| crystal | functional | remark | E_th (thermochemical, 0 K) [eV] |
|---|---|---|---|
| the gas-phase dissociative electron attachment e⁻ + CH2I2 → CH2I + I⁻ | CCSD(T)//ωB97X-D3(BJ) | not checked against measurements | -0.83 |
| Ti⁻ + SH channel in DEA to Ti(SH) in the gas phase | PBE0-D3(BJ)//ωB97X-D3(BJ) | not checked against measurements | 3.12 |